DFT results

* bare (0001) surface of α-Al2O3, surface O atom (bonded to 2 Al, and to Si of the adsorbate; 0.2 Å above the adsorbate-free surface's top heavy atom) beside intact adsorbed SiH2I2, surface coverage 0.73 nm⁻²: r2SCAN on r2SCAN+rVV10 geometries (remark: at best metastable, as a reacted form is lower) Q_Bader of O (ground state) -1.66 e, Bader charge on O in the core-hole state, including the charge of the hole -0.98 e
* amorphous InGaZnO4 of low density (5.53 g/cm³), Zn atom (neighbours O at 1.93, 1.96, 1.97 and 2.09 Å; nearest metal In at 3.00 Å; 2.29 Å from the defect) at interstitial H (charge +1; as a hydroxyl; nearest metals Zn at 2.3 Å, Ga at 2.4 Å, Zn at 2.8 Å, Zn at 2.9 Å and Zn at 3.1 Å): r2SCAN (remark: such values missed their lab check; a learned potential made the glass) ⁶⁷Zn C_Q 25.2 MHz, quadrupole asymmetry parameter η 0.74